Calculated properties

When MgMnNi4Au2N2 (I4/mmm) (-3% biaxial strain in the (100) plane) is calculated with HSE06 hybrid DFT (remark: not the ground state), the calculated band gap is 0.0 eV. We ran AM05 on SrLaI<sub>5</sub> (No. 15) and found that its atomic volume is 39 Å³/atom.